Simulation summary

AlW4V5 in P4/mmm, tetragonal; r²SCAN; optical absorption per unit volume of a small spherical particle in water between 400 and 700 nm 11 μm²/μm³; optical absorption per unit volume of a small spherical particle in water between 700 and 1350 nm 3.7 μm²/μm³
Cu3LaSi2 in C2/m, monoclinic; r²SCAN; optical absorption per unit volume of a small spherical particle in water between 400 and 700 nm 16 μm²/μm³; optical absorption per unit volume of a small spherical particle in water between 700 and 1350 nm 6.2 μm²/μm³